surface reaction CH$_3$OH* + Br* ⟶ CH$_3$O* + HBr* on the Mo(321) slab by RPBE//rev-vdW-DF2 → activation energy relative to the separately adsorbed reactants 1.28 eV